| Compound | System | Method | Remark | Ionization potential (IP) [eV] |
|---|---|---|---|---|
| NiFI | free-standing 2D crystal | PBE+U | doubtful | 5.0 |
| tin disulfide | free-standing 2D crystal, cell parameters taken from PtS$_2$ | DFT-PBE | - | 6.5 |
| HfSSe | free-standing 2D crystal | DFT-PBE | - | 5.8 |
| magnesium iodide | free-standing 2D crystal, +0.8% in-plane uniaxial strain perpendicular to the shortest lattice vector | DFT-PBEsol | - | 6.4 |